First-principles data

[WO(OH)3(H2O)2] in aqueous solution, octahedral, doublet / B3LYP-D4/C-PCM with 12 explicit outer waters / average W–O distance to the oxo ligands: 1.732 Å / average W–OH bond length: 1.990 Å / W–water bond distance (avg.): 2.268 Å / mean H-bond count with outer waters (solute as donor): 7 / mean number of HOH···solute hydrogen bonds from the outer waters: 5.5